Computed values

crystal; theory; remark; result
AlInAs2 (100) [zincblende (110)] on an InGaAs2 (100) [zincblende (110)] substrate; r²SCAN+rVV10 with HSE06 band edges; -; "hole barrier from AlInAs2 into InGaAs2 -0.298 eV; electron barrier from InGaAs2 into AlInAs2 0.541 eV"
CaTiO3 (010) on a CaO2 (001) substrate; r²SCAN+rVV10 with HSE06 band edges; -; "hole barrier from CaTiO3 into CaO2 -0.597 eV; electron barrier from CaO2 into CaTiO3 -1.78 eV"
AlP (110) on an InSe (0001) [P-6m2] substrate, coincidence cell 2; r²SCAN+rVV10 with HSE06 band edges; -; "hole barrier from AlP into InSe -0.605 eV; electron barrier from InSe into AlP 0.558 eV"
PrSF (001) with a hexagonal C (0001) overlayer; r²SCAN+rVV10; this method failed a lab check: work of separation; work of separation 0.299 J m-2